Calculated properties

PBEsol predicts that BeZnSe2 (space group Cm) (+0.8% uniaxial strain along [010]) has an electron effective mass of 0.17 m₀.
MVS predicts that NaCaInF6 (space group P3) has an electron effective mass of 0.59 m₀.
PBEsol gives B2SbAs (space group Cm) ([100] axis strained by +3%, remaining dimensions unchanged) an electron effective mass of 0.29 m₀.
r2SCAN predicts that SrAg2SiO3Se (space group P1) has an electron effective mass of 0.27 m₀.
MGGAC predicts that C2ClNO (space group P-1) (at 1.5 GPa) has an electron effective mass of 3.26 m₀.
rVV10 gives C8H12 (space group C2/c) (remark: doubtful) an electron effective mass of 1.60 m₀.
r²SCAN+D3(BJ) gives CsGeO6Cl (space group P312) (uniaxially strained by +1.6% along [11-20]) an electron effective mass of 0.71 m₀.
PBEsol gives BaZnO2 (space group P3_121) (uniaxially strained by +2% along [0001]) an electron effective mass of 0.38 m₀.